| crystal | space group | case | method | remark | result |
|---|---|---|---|---|---|
| vitreous MgSiO3 | - | reaction Si-O + HBr → Si-Br + H-O of one molecule with one Si-O bond, at one 1.66 Å bond picked for a low transition state and for a low product, with the attacked Si bonded to 4 O, and the leaving O to 1 Si and 2 Mg at angles of 93° and 115° to the bond, before the molecule comes | r2SCAN+rVV10 | a learned potential made the glass | Bader charge of the attacked Si 3.20 e; Bader charge of the leaving O -1.64 e |
| gaseous Co(CO)(NO)(PMe3) | - | name: carbonyl(nitrosyl)(trimethylphosphine)cobalt | G0W0@ωB97X-D3(BJ)//ωB97X-D3(BJ) | not checked against measurements; spin-contaminated | binding energy of occupied level 7 (counted from the highest, with levels of like energy grouped) 8.3 eV; binding energy of occupied level 8 (counted from the highest, with levels of like energy grouped) 8.4 eV; binding energy of occupied level 9 (counted from the highest, with levels of like energy grouped) 8.7 eV; binding energy of occupied level 10 (counted from the highest, with levels of like energy grouped) 9.3 eV; binding energy of occupied level 11 (counted from the highest, with levels of like energy grouped) 10.4 eV; binding energy of occupied level 12 (counted from the highest, with levels of like energy grouped) 10.9 eV |
| reaction Ru(cymene)(chd)* → Ru(cyclo[CH2CHCHCHCHCH])(cymene)* + H* on Ru(0001) precovered with 5.7 CO per nm² | - | 1.59 nm² cell, chd: 1,3-cyclohexadiene, cymene: p-cymene | rev-vdW-DF2 | this method missed its lab check on clean surfaces' barriers; any barrier to entering the layer is left out | energy of the transition state relative to the gas-phase reactant -1.43 eV |
| (Gd, F)-codoped HfO2 in the antipolar Pbca structure (6.25% cation and 3.12% anion substitution, respectively) | - | σ = 0, single SQS configuration, Hf30Gd2O62F2 | r2SCAN+rVV10 | - | effective coordination number of F 3.0; mean bond length of F 2.205 Å |
| polar o-ZrO2 with 3.12% of the cations replaced by Be and 1.56% of the O sites left vacant as compensation | - | in-plane lattice fixed to the polar phase's (001) plane at -2% biaxial strain, most stable orientation of this phase, one Zr31BeO63 special quasirandom structure | PBEsol | not checked against measurements | energy relative to the polar Pca21 film -20.5 meV per formula unit |
| S-for-Co substitution at the Σ5 (310)[001] STGB of fluorite CoSi2 | - | Γ = 1/0.89 atoms/nm² | RPBE | not checked against measurements; a lower, rearranged form isn't counted | segregation energy from a substitutional site in bulk CoSi2 (negative if bound) (most stable site) -0.33 eV |
| wurtzite ZnO | P63mc | N on O's site next to Na on Zn's site, charge -1, spin 1/2, about C3v symmetry, nucleus: N with 3 Zn at 1.93 Å and 1 Na at 2.30 Å, part of the defect and with the most spin | r2SCAN on HSE06 geometries | - | quadrupole coupling eQVzz/h of ¹⁴N 4.82 MHz; net spin on the atom (in its Voronoi cell) 0.827 electrons |
| monoclinic InGaZnO4 (IGZO) | #10 | Ga-on-Zn antisite defect next to substitutional W on the In site, cation-ordered structure, In site coordinated by 6 O, average distance 2.19 Å, total magnetic moment 1 μB for q = +3 and 2 μB for q = +2 | DD-r2SCAN | the pair isn't bound at some charges | mass-weighted displacement ΔQ between the charge states (+3/+2) 2.01 amu^½ Å; largest displacement of an atom between the charge states (+3/+2) 0.15 Å |
| amorphous gallium-zinc oxide (1:5 Ga:Zn) | - | O atom (bonded to 5 Zn at 1.94 to 2.26 Å), non-defective cell, melt-quench realization 7 | LAK on r2SCAN geometries | such values missed their lab check; a learned potential made the glass | quadrupole coupling C_Q of ¹⁷O 2.27 MHz |
| hydroxylated monoclinic HfO2(-111) surface (2.3 terminal OH/nm², 2.3 bridging OH/nm²) | - | O atom (in AlClHO; bonded to H and Al, and to Hf of the surface) of the adsorbed product of the step O-AlMeCl* + H2O → O-AlCl(OH)* + CH4 (earlier: AlMe2Cl monomer binds at O-H and loses Me as CH4), adsorbed at a surface density of 0.76 × 10¹⁴ per cm² | PBEsol ΔSCF on r2SCAN+rVV10 geometries | its lab check passed, but had no case like this; the product may have lower forms | core-level O 1s binding energy (from the vacuum level of the adsorbate-free surface, calibrated to one measured line) 537.58 eV; core-level O 1s binding-energy shift (relative to the substrate's own line) 2.23 eV |
| hydroxylated α-Al2O3(0001), with 15.3 bridging OH per nm² | - | band of the C-C stretch of CH2 bonded to C and Si (mixed with the C-C stretch of CH3 bonded to C; rock of CH3 bonded to C; the lower in wavenumber of 2 such; one mode per cell) at the reacting site after the step O-H* + Si(nPr)Cl3 → O-Si(nPr)Cl2* + HCl, 1.4 nm² cell | PBEsol | not checked against measurements; the product may have lower forms; rough, from few k-points | infrared intensity (per cell, summed over both in-plane directions) 9.2 km/mol |
| 2H-WS2 (P63/mmc) with a substitutional Cl_S density of 7.7×10²⁰ cm⁻³ (2.08% of the S sublattice) | - | bulk layered host, neutral dopants in periodic supercell geometry, lattice held at undoped r2SCAN+rVV10 values, site sym. 3m, w/o SOC | r2SCAN on r2SCAN+rVV10 geometries | the same calculation in HSE06 missed its lab check; another form is close in energy, and other methods may prefer it; the sampled k-points may miss some valleys | optical effective mass (undoped host with as many electrons in jellium) 0.621 m_e; unscreened plasma energy (undoped host with as many electrons in jellium) 1.30 eV |
| solid Ti(C6H10NO2)2(OtBu)2 (C6H10NO2 has SMILES CC([O-])=CC(=O)N(C)C) | - | molecular crystal, sp. gr. C2/c, Z(primitive) = 2 | rev-vdW-DF2 | this method missed its lab check on differences between like compounds; probably too high, as the crystal has no thermal expansion or disorder | sublimation entropy at 298 K and 1 bar 297 J/(mol K) |
| bare Ti(0001) surface | - | ordered monolayer of the phosphonic acid C10H6F17O3P (R-PO(OH)2 → RPO3H* + ½ H2, R = 1H,1H,2H,2H-perfluorodecyl), 3.37 molecules/nm², 1 per cell | r2SCAN+rVV10 on rev-vdW-DF2 geometries | this kind of calculation missed its lab check; r2SCAN+rVV10's magnetism here may be an artefact; such changes were mostly too negative; a packing with broken molecules is lower, so the layer may not last; without spin, though the layer may be magnetic | change in work function on coating -1.34 eV |
| OH-terminated amorphous SiO2 (4.1 OH nm⁻²) | - | band of the bend of OH bonded to Si (one mode per cell) at the reacting site before the step O-H* + (O)2HfCl2* → (O)3HfCl* + HCl (earlier: HfCl4 binds at O-H and loses Cl as HCl, then the grafted group loses Cl as HCl to another O-H), slab model with a cell area of 1.5 nm² | rev-vdW-DF2 | such values missed their lab check in r2SCAN+rVV10; one small patch, and a learned potential made the glass | harmonic wavenumber 884 cm-1 |
| GaN(10-10) slab with a single H adsorbed on every top-layer N and a single NH2 on every top-layer Ga | - | band of the bend of NH bonded to Ga and Si (the lower in wavenumber of 2 such; one mode per cell) at the reacting site after the step N-H* + SiMe3(NMe2) → N-SiMe3* + HNMe2, slab model with a cell area of 1.0 nm² | PBEsol | another conformer than in r2SCAN+rVV10; the product may have lower forms | harmonic wavenumber 626 cm-1 |
| Si(110) with a single hydrogen atom chemisorbed on each first-layer silicon atom | - | etch step (*Si)(*SiH)2SiH + H2O2(g) → (*Si)(*SiH)2Si(OH) + H2O(g) (H2O2 replacing H), lateral cell size: 1.25 nm² | HSE06-D3(BJ)//r2SCAN+rVV10 | its k-points omit Γ, so the gap may be too wide | calculated gap of the thin slab with its surface states (before the step) 2.51 eV; highest occupied level of the slab (before the step, relative to vacuum) -5.54 eV; lowest unoccupied level of the slab (before the step, relative to vacuum) -3.03 eV; calculated gap of the thin slab with its surface states (after the step, with any gaseous product gone) 2.51 eV; highest occupied level of the slab (after the step, with any gaseous product gone, relative to vacuum) -5.63 eV; lowest unoccupied level of the slab (after the step, with any gaseous product gone, relative to vacuum) -3.13 eV |
| a shorted capacitor of wurtzite Al0.67Sc0.33N (0001) on Mo(110) and under Al(111) | - | 8 cation planes thick, ordered alloy with zigzag chains of the rarer cation, bcc Mo and fcc Al strained to fit the film, abrupt single-domain model | RPBE on r2SCAN+rVV10 geometries | not checked against measurements; an electrode reconstructed | difference between the polarities in the two interfaces' mean electron barrier (polarized up minus down) -0.18 eV; energy difference between the polarities (polarized up minus down) 0.31 J/m² |
| cubic Ge (germanium) | #227 | substitutional Ni on the Ge site at a perfect screw dislocation, Burgers vector 1/2⟨110⟩, line along ⟨110⟩, core structure: glide set, reconstructed with a double period, one defect per 16.1 Å of line | r2SCAN | this method missed its lab check in Si | binding energy to the dislocation (positive if they attract, charge 0) 1.03 eV |
| aqueous-phase Si–Cl bond cleavage by H2O in a Si(SiH3)3–Cl cluster representing silicon after halogen etching | - | associative mechanism, in pure water, 4 extra water molecules treated explicitly | PBE0-D3(BJ)/SMD//B3LYP-D4 | this method missed its lab check | Gibbs energy of the reactant complex relative to the separated reactants (25 °C) 29.9 kJ/mol; Gibbs energy of the first transition state relative to the separated reactants (Si-O forms, 25 °C) 33.7 kJ/mol; Gibbs energy of the intermediate relative to the separated reactants (adduct, 25 °C) 26.2 kJ/mol; Gibbs energy of the second transition state relative to the separated reactants (Si-Cl breaks and H transfer, 25 °C) 25.3 kJ/mol; Gibbs energy of the product complex relative to the separated reactants (25 °C) 2.5 kJ/mol |
| amorphous gallium-zinc oxide (1:2 Ga:Zn) | - | Zn atom (bonded to 4 O; 3.94 Å from the defect) at an O vacancy holding one H (charge -1; as H on metal; the missing O was bonded to 2 Ga and 1 Zn; nearest metals Zn at 1.8 Å, Ga at 1.9 Å, Ga at 2.1 Å, Zn at 2.7 Å and Ga at 3.4 Å) | r2SCAN | not checked against measurements; a learned potential made the glass; metals trap two of the electrons, and in HSE06 such forms are almost never as stable as charge +1; without the cell's charged background, about 0.2 eV higher per unit of positive charge; with the core hole its sign may differ | initial-state Zn 1s binding-energy shift (relative to its element's mean in the defect-free film) -0.28 eV; initial-state Zn 1s binding-energy shift (relative to the same atom without the defect) -0.25 eV |
| the reaction CH2C(O)CHCCH* → CH2CCHCCH* + O* on Al/Ir-terminated IrAl(110) precovered with 11.7 Al per nm² | - | 1.02 nm² cell | r2SCAN+rVV10//rev-vdW-DF2 | not checked against measurements; the surface itself rearranges; an adsorbed state may be short-lived | reaction energy (each species adsorbed separately) -0.76 eV |
| diamond (carbon) | - | substitutional Mg next to substitutional O, charge 0, spin 1, about Cs symmetry, nucleus: C with 3 C at 1.49 to 1.50 Å and 1 Mg at 2.01 Å, 4.31 Å from the atom with the most spin | r2SCAN on HSE06 geometries | the ground state is unsure | net spin on the atom (in its Voronoi cell) 0.399 electrons |
| first transition state in the aqueous oxidation of the Si-Si bond of Si(OH)3-SiH2CH3 (a cluster model of carbon-doped silicon) by peracetic acid | - | 3 further explicit waters, etchant at 1 mol/L, multistep oxidation; at this point: Si-O forms and H transfer | B3LYP-D4/C-PCM | - | Si-Si distance (bond to the leaving group) 2.345 Å; magnitude of the imaginary frequency 442 cm-1; Si-O distance (forming bond) 2.153 Å; angle between the forming bond and the bond to the leaving group 86 degrees |
| wurtzite AlN | P63mc | Sc on Al's site next to interstitial N, charge 0, Cs symmetry, atom: the defect's N, with 1 N, 2 Al and 1 Sc as neighbours | r2SCAN | - | single-atom (Einstein) wavenumber (stiffest axis, with all other atoms held) 1001 cm-1; single-atom (Einstein) wavenumber (middle axis, with all other atoms held) 545 cm-1; single-atom (Einstein) wavenumber (softest axis, with all other atoms held) 440 cm-1 |
| zinc-blende GaP | F-43m | N on P's site next to O on P's site, charge 0, spin 1/2, about Cs symmetry, nucleus: O with 3 Ga at 1.98 to 2.00 Å, part of the defect, 3.08 Å from the atom with the most spin | PBEsol on HSE06 geometries | - | isotropic ¹⁷O hyperfine coupling a -102 MHz; axial ¹⁷O hyperfine coupling b (A∥ = a + 2b) -5.04 MHz; quadrupole coupling eQVzz/h of ¹⁷O 6.40 MHz; net spin on the atom (in its Voronoi cell) 0.073 electrons |
| As at the coincidence interface of Mo(001) with TiN(001) | - | one solute atom per 0.79 nm², matched at 8:9 surface cells, rotated by 45°, TiN strained by -0.7% and -0.7% | PBEsol | the same calculation in r2SCAN missed its lab check; an idealized interface, with no sites tried inside the TiN | Rice-Wang change in the work of separation per solute atom (negative if embrittling) (solute on the TiN fracture surface) 2.00 eV |
| C_Si near the 4H-SiC(11-20)/SiO2 interface | - | at a depth of 2.0 Å in amorphous SiO2 from interface 2, with 1 C and 3 O nearest neighbors | r2SCAN | one site in one model; includes a wider rearrangement of the stack; its depth differs with its charge; the same calculation in HSE06 missed its lab check | effective correlation energy U (charge +1) 1.61 eV |
| amorphous indium gallium zinc oxide with an atomic ratio of In:Ga:Zn = 3:2:1 | - | In atom (bonded to 5 O at 2.10 to 2.39 Å), non-defective cell, melt-quench realization 8 | LAK on r2SCAN geometries | such values missed their lab check, which had only other elements; a learned potential made the glass | quadrupole coupling C_Q of ¹¹⁵In 157 MHz |
| CH3CH2I(ads) on Mo(110) with an initial EtCp coverage of 2.3 per nm² | - | periodic surface cell of 1.75 square nanometres | rev-vdW-DF2 | - | shortest bond from adsorbate I to surface Mo 2.79 Å; C-H bond length within the adsorbate 1.10 Å; C-C bond length within the adsorbate 1.51 Å; C-I bond length within the adsorbate 2.36 Å |
| amorphous SiO2 on monolayer MoS2 | - | O atom (bonded to 2 Si at 1.62 Å with an angle of 129°; 5.3 Å from the defect's centre; 6.3 Å into the amorphous SiO2 from the interface) at an O vacancy (charge 0; 2.7 Å into the amorphous SiO2 from the interface) in a stack | HSE06 on HSE06+D3(BJ) geometries | one small model of the interface | intrinsic-atomic-orbital (IAO) charge of O (ground state) -0.93 e |
| orthorhombic Hf0.5Zr0.5O2 between W(001) electrodes | - | W atom (bonded to 1 O at 2.09 Å, 6 W at 2.50 to 3.14 Å and 1 La at 3.41 Å; bonded to the added La; in the electrode's outer plane that the polarization points towards) at La on Hf's site (2.4 Å into the orthorhombic Hf0.5Zr0.5O2 from the electrode's outer plane that the polarization points towards) in a stack | r2SCAN ΔSCF | atoms' shifts narrowly missed their lab check; one small model of the interface | core-level W 4f binding-energy shift (relative to the same atom without the defect) -0.16 eV |